Computed values

compound; space group; system; method; remark; result
monoclinic HfO2; -; vacancy-silicon pair (Va(O)–Si(Hf)); r2SCAN; some electrons of Si_Hf–v_O(-4) may be the host's own; (2-/4-) charge transition level above the VBM 4.42 eV
Zn2Te3O8; C2/c; substitutional aluminum impurity at the zinc site, at the defect's most favorable μ limit; r2SCAN with HSE06 band edges; further charges may be stable; formation energy for E_F in the middle of the band gap 0.38 eV
altaite (PbTe); -; substitutional oxygen impurity at the tellurium site; r2SCAN+rVV10 with HSE06 band edges; -; "E_ZPL (hole capture, initial charge -2) 0.80 eV; reorganization energy for hole capture by the q = -2 defect 0.40 eV; average phonon energy for hole capture in charge state -2 10 meV; S (Huang–Rhys, lower bound) for h⁺ capture at q = -2 40.2; ΔE_b (classical, nonradiative hole capture, q = -2) 0.10 eV; photoluminescence peak energy for radiative recombination of a valence-band hole with the defect in charge state -2 0.40 eV"
HgGa4Sb4Te; R3m; substitutional lanthanum impurity at the mercury site, at the defect's most favorable μ limit; r2SCAN+rVV10 with HSE06 band edges; -; formation energy for E_F in the middle of the band gap 1.84 eV
Y(SeO3)F; P21/m; (001) surface, ending in YF over 2 O; r2SCAN; -; "displacement of surface fluorine atoms away from the middle of the slab 0.31 Å; displacement of surface yttrium atoms away from the middle of the slab -0.17 Å"
CuPt-ordered Ga2AsP; -; antisite arsenic on the gallium sublattice, 3a site at (0, 0, 0); r2SCAN with HSE06 band edges; -; "E_ZPL (hole capture, initial charge 0) 0.98 eV; reorganization energy for hole capture by the q = 0 defect 0.17 eV; average phonon energy for hole capture in charge state 0 26 meV; S (Huang–Rhys, lower bound) for h⁺ capture at q = 0 6.5; ΔE_b (classical, nonradiative hole capture, q = 0) 0.97 eV; photoluminescence peak energy for radiative recombination of a valence-band hole with the defect in charge state 0 0.81 eV"
Cu2HgGeSeS3; Cm; substitutional lithium impurity at the mercury site; r2SCAN with HSE06 band edges; -; "(0/-) charge transition level above the VBM 0.04 eV; (0/-) charge transition level below the CBM 0.90 eV"
CdGaPS; R3m; substitutional fluorine impurity at the sulfur site, at the defect's most favorable μ limit; r2SCAN with HSE06 band edges; further charges may be stable; "formation energy E_f of the defect with charge +1 for a Fermi level at the top of the valence band -0.53 eV; formation energy E_f of the defect with charge 0 for a Fermi level at the top of the valence band 1.08 eV; formation energy E_f of the defect with charge -1 for a Fermi level at the top of the valence band 2.50 eV"
SnGeS3; P21/c; substitutional antimony impurity at the tin site, at the defect's most favorable μ limit; r2SCAN+rVV10 with HSE06 band edges; further charges may be stable; formation energy for E_F in the middle of the band gap 0.53 eV
SrC2-II; -; neutral vacant strontium site, Sr-rich chemical potentials; r2SCAN; -; energy of formation 4.43 eV
CuPS3; P42/mnm; neutral vacant copper site, Cu-rich chemical potentials; r2SCAN; -; formation energy before relaxation 1.19 eV
BeZnSn2As4 (110); I-42m; outermost layer half a layer of As, subsurface 2 Sn, from the bulk band edges; r2SCAN; -; ionization energy 4.80 eV
delta-GaSe; P63mc; Br on Se's site, site 2a at 0 0 0.36; HSE06; -; "(+/0) charge transition level above the VBM 1.30 eV; (+/0) charge transition level below the CBM 0.56 eV; (0/-) charge transition level above the VBM 1.39 eV; (0/-) charge transition level below the CBM 0.47 eV"
SrSnO3; Cmcm; O vacancy, site 4c at 0 0.93 0.25; r2SCAN with HSE06 band edges; -; "(2+/+) charge transition level above the VBM 2.75 eV; (2+/+) charge transition level below the CBM 1.38 eV; (+/0) charge transition level above the VBM 2.88 eV; (+/0) charge transition level below the CBM 1.25 eV"
weberite-type La3TaO7 (110); -; outermost layer half a layer of O, subsurface 2 O and La, from the bulk band edges; r2SCAN; -; ionization energy 5.82 eV
LaV0.75Sc0.25O3; P21/c; random-alloy phase; r2SCAN+U; -; "ΔE_mix 5.4 meV per atom; interaction parameter Ω 0.145 eV per shared site; crystal density 6.30 g/cm³; volume in excess of the Vegard's law prediction 0.2 %"